First-principles data

At the PBEsol level, Al₂B₅N₆P (R3m) (-1.5% biaxial strain in the (0001) plane) shows a min. optical phonon freq. at Γ (imag. as negative) of 103.8 cm^-1.

At the LDA+U level, 2H delafossite YCuO₂ shows a volume of 14.7 Å³ per atom.